At the HSE06 level, the H-decorated V_O near the interface of HfO2/SiO2/Si(001), model 2 (0.8 Å inside the amorphous SiO2 layer from interface 1, the top (001) Si face) (remark: one site in one model; the passivant doesn't stay bonded at the defect; its depth differs with its charge; not checked against measurements) shows an energy gained by binding H, relative to interstitial H 2.7 Å into a-SiO2, for EF at the Si conduction-band edge of -0.90 eV.